| Formula | Space group | Method | Computed minimum direct band gap [eV] | Computed Eg (with SOC) [eV] | Computed lowest direct energy gap with spin–orbit effects [eV] |
|---|---|---|---|---|---|
| HgGeI₄ | C2/m, #12 | hybrid DFT (HSE06) | 2.23 | 1.53 | 2.06 |